Calculated properties

| Compound | Symmetry | Case | Functional | Remark | Result |
|---|---|---|---|---|---|
| Ba5 P2 Sb1 | Fmmm, orthorhombic | neutral V<sub>Ba</sub> (4-fold site), vs. pure elements, 32 atoms/cell | vdW-DF-cx | doubtful: it includes the strain energy of another functional's geometry | formation energy 1.5 eV |
| Be2 Se3 Zn1 (010) surface | Cc, monoclinic | 16.9 Å thick film | optB86b-vdW | - | electron affinity 3.4 eV |
| PdAuAg4 | C2/m | (100) surface, 12.8 Å film | DFT (r2SCAN) | - | density of states within about 0.2 eV of the Fermi level 0.285 states/eV per atom |
| Ag2 La1 O5 Pr1 | Cm, monoclinic | - | DFT (PBEsol) | - | density of states within about 0.4 eV of the Fermi level 0.671 states/eV per atom; spin polarisation near the Fermi level 82.71 %; largest spin moment on one atom 1.371 μB |
| Au1 In1 Sc1 | P-62m, hexagonal | - | optB88-vdW | - | density of states within about 0.4 eV of the Fermi level 0.442 states/eV per atom |
| ordered Al<sub>0.5</sub>Ga<sub>1.5</sub>Te<sub>5</sub> | P1, triclinic | - | DFT-LDA | - | hole mass (harmonic mean over directions) 0.499 m_e |
| C1 Mo1 N2 Nb2 | P3m1, trigonal | Pb<sub>Nb</sub> (next to 3 C and 3 N), 1 out of 8 | hybrid DFT (HSE06) | - | substitution energy 7.2 eV |
| Al1 C4 Cr1 Ta6 | P-6m2, hexagonal | - | DFT (PBEsol) | - | density of states within about 0.4 eV of the Fermi level 0.384 states/eV per atom |
| C4 Mo1 Si1 Ti2 | P3m1, trigonal | Ge<sub>C</sub> (next to 1 Si and 3 Ti), 1 out of 16 | SG4 | - | density of states within about 0.4 eV of the Fermi level 0.419 states/eV per atom |
| Mo1 O6 V2 (100) surface | P4<sub>2</sub>/mnm, tetragonal | 7.0 Å thick film | r²SCAN+rVV10 | - | density of states within about 0.2 eV of the Fermi level 0.242 states/eV per atom; spin polarisation near the Fermi level 98.92 %; largest spin moment on one atom 1.540 μB |
| Fe1 N1 Zr3 | Cmcm, orthorhombic | Al<sub>Fe</sub>, 1 out of 6 | MACE-MPA-0 (machine-learned potential) | - | substitution energy -0.1 eV |
| skutterudite LaRu<sub>4</sub>As<sub>12</sub> | - | Pb<sub>As</sub>, 1 out of 24 | rev-vdW-DF2 | - | density of states within about 0.4 eV of the Fermi level 0.389 states/eV per atom |